Calculated properties

We ran HSE06, of the electrons alone, at long wavelengths on TiPo2O6 in Aea2 and found that its optical index n is 2.384 and its birefringence Δn is 0.196.